DFT results

Crystal  Space group  Case  Functional  Remark  Result
Zn₄SiGe₃O₁₂  #8  (010) in-plane biaxial strain of +3%  GW (G0W0 from PBEsol)  -  theoretical direct band gap 5.387 eV
S (elemental sulfur)  #14  (010) in-plane biaxial strain of +1%  rev-vdW-DF2  doubtful  hole effective mass (harmonic mean over directions) 1.503 mₑ
IrCo₂Pt₂  #85  -  LDA  -  DOS near EF (about ±0.4 eV) 1.394 states/eV per atom; DOS spin polarization near EF -11.98 %; max. atomic spin moment ms 1.584 μB
CoAu₂Ga₂  #156  -  OFR2  -  volume 16.2 Å³/atom
MnFe₂Si₃  #65  at the lattice parameters of MnFe₂Ge₃  HSE  -  theoretical bandgap 0.00 eV
Ti3Rh2In3  P-62m  -  r2SCAN-L  -  volume 17.8 Å³/atom
Pt₃Ni₅Ge₃Si₅  #8  3 GPa  HISS  -  DOS near EF (about ±0.4 eV) 0.219 states/eV per atom
K2BaIrO5  Immm  -  r²SCAN  doubtful  maximum distance from Ir to its first-shell neighbors 1.948 Å
ZrNi₂Cd₅  #139  -  MACE-MPA-0 (machine-learned potential)  -  formation enthalpy 0.02 eV atom⁻¹
ordered In₀.₄Ga₀.₆N  #8  -  HSE  -  volume 12.9 Å³/atom
CaLa₂Zn₆  #191  -  r²SCAN  -  DOS near EF (about ±0.2 eV) 0.689 states/eV per atom
MgHfPd2  Fm-3m  -  LDA  -  C44 61.79 GPa; VRH Poisson's ratio 0.369; longitudinal wave velocity of the polycrystalline aggregate 4.476 km/s; polycrystalline shear wave velocity 2.039 km/s; Debye characteristic temperature from elastic data 270.4 K
Ti₃Ni₄  #139  -  AM05  -  DOS near EF (about ±0.2 eV) 1.064 states/eV per atom
CaCoNiGa2  P42/mmc  -  WC  -  DOS near EF (about ±0.2 eV) 0.552 states/eV per atom
HfFeAs  P-62m  on the lattice of NbFeAs  PET-OMat-S (machine-learned potential)  -  arithmetic mean of the Voigt and Reuss shear moduli 88.66 GPa; Young's modulus (Voigt–Reuss–Hill average) 232.7 GPa; C11 303.6 GPa; C12 145.4 GPa; C13 162.8 GPa; C33 310.7 GPa
CdZn₂HgS₄  #82  at the lattice parameters of CdZn₂HgSe₄  GGA-PBEsol  -  hole effective mass (harmonic mean over directions) 0.201 mₑ